Computed values

CaMgH$_4$ [No. 11], (100) facet, slab thickness = 11.5 Å; MACE-MPA-0 (machine-learned potential); surface energy γ: 0.9 J/m^2
In$_3$AlN$_4$ [No. 156], (11$\bar{2}$0) facet, slab thickness = 3.4 Å; PET-MAD-S 1.6 (machine-learned potential); surface energy γ: 1.2 J/m^2